Crystal  System  Method  Remark  Result
[Pt(C2H4NO2)2] in water  square planar, singlet, ligand bound by 2 amine N and 2 carboxyl O; ligand, in any protonation state: glycinate  ωB97M-V/SMD//B3LYP-D4 with 12 explicit outer waters  -  total IAO charge on the outer water molecules -0.10 e
reaction N2H4* → 2 NH2* on Ru(0001) precovered with 1.3 dmbd per nm²  1.59 nm² cell, dmbd: 2,3-dimethylbutadiene  harmonic transition-state theory on rev-vdW-DF2  this method missed its lab check on clean surfaces' barriers; any barrier to entering the layer is left out  log₁₀ of the reaction probability per gas-surface collision at 300 °C, without blocking by the layer 0.0
gas-phase dissociation TePhCl⁺ → TePh⁺ + Cl  -  ωB97M-V//ωB97X-D3(BJ)  not checked against measurements  fragmentation energy at 0 K 2.59 eV
substitutional H on an O site in amorphous In-Ga-Sn-Zn oxide, In:Ga:Sn:Zn = 2:1:1:2  -  HISS  a learned potential made the glass; not checked against measurements; some of its traps are shallow in r2SCAN, and may ionise in a larger cell; at some sites another trap is over 1 eV lower  standard deviation among sites of the thermodynamic charge transition level (+1/-1) 0.34 eV; site-to-site variation (standard deviation) of the +1/-1 level, after any energetically favourable hop at each charge 0.34 eV